{"formula": "rhombohedral Ga2TeS", "sg": "R-3m", "xc": "DFT (PBEsol)", "D(E) averaged from about 0.2 eV below to about 0.2 eV above E_F [states/eV per atom]": 0.438, "average band velocity magnitude at E_F [10⁵ m/s]": 8.461}
{"formula": "monoclinic WP2", "xc": "DFT (PBE)", "D(E) averaged from about 0.2 eV below to about 0.2 eV above E_F [states/eV per atom]": 0.310}
{"formula": "ZrSnTe4", "sg": "P3m1", "xc": "PBE+D3(BJ)", "D(E) averaged from about 0.2 eV below to about 0.2 eV above E_F [states/eV per atom]": 0.413}
{"formula": "IrAg3", "sg": "Cmmm", "case": "at 4 GPa", "xc": "LDA (VWN)", "D(E) averaged from about 0.2 eV below to about 0.2 eV above E_F [states/eV per atom]": 0.597, "average band velocity magnitude at E_F [10⁵ m/s]": 5.431}
{"formula": "orthorhombic BaCuO2", "sg": "Cmmm", "xc": "DFT (PBEsol)", "D(E) averaged from about 0.2 eV below to about 0.2 eV above E_F [states/eV per atom]": 0.359, "total energy with respect to the Cmcm structure [meV per atom]": 89.34}
{"formula": "MoReSe4", "case": "sheet, +1.5% uniaxial strain along a shortest lattice vector", "xc": "optB88-vdW", "D(E) averaged from about 0.2 eV below to about 0.2 eV above E_F [states/eV per atom]": 0.540}
{"formula": "rhombohedral Hf2Zr2CN2", "sg": "R3m", "case": "+0.75% biaxial strain in the (0001) plane", "xc": "rSCAN", "D(E) averaged from about 0.2 eV below to about 0.2 eV above E_F [states/eV per atom]": 0.439}
{"formula": "orthorhombic GeSiCSn", "sg": "Pmm2", "case": "at 3 GPa", "xc": "LAK", "D(E) averaged from about 0.2 eV below to about 0.2 eV above E_F [states/eV per atom]": 0.224, "average band velocity magnitude at E_F [10⁵ m/s]": 9.099}